Simulation summary

Compound	Space group	Functional	Width of the energy range where the principal components of Re ε differ in sign [eV]	Average interband ε₂ between 800 and 2500 nm
Pd5Si3 (palladium silicide)	C2/c, #15	r2SCAN meta-GGA	0.00	36
ScCoNiSi2 (scandium cobalt nickel silicide)	I-4m2, #119	r2SCAN meta-GGA	0.00	27
Cs3Ag2PbBr9 (cesium silver lead bromide)	P-3m1, #164	r²SCAN+rVV10	0.00	5.1
Ba-Mg-Ag compound Ba3Mg8Ag3	Immm, #71	r2SCAN meta-GGA	0.00	41
InTi3S6 (indium titanium sulfide)	R-3, #148	r2SCAN meta-GGA	0.33	4.9
Co-Ru compound CoRu	Pmma, #51	r2SCAN meta-GGA	0.00	82
YPd5As2 (yttrium palladium arsenide)	Immm, #71	r2SCAN meta-GGA	0.00	36
Sr-Pd-Al compound SrPd2Al	R-3m, #166	r2SCAN meta-GGA	0.10	16